Computed values

Task: estimate the r²SCAN result for a neutral Ta vacancy (next to 4 Pd, 6 Ta and 4 W) in Ta5W4Pd in P4/mmm (40-atom cell).
Answer: largest shift of a host atom 0.122 Å

Q: What does r²SCAN give for ordered Rb0.5Na0.5PbSb0.25As0.75 in Cm, no. 8 (remark: doubtful)?
A: The electron effective mass is 0.27 m_e.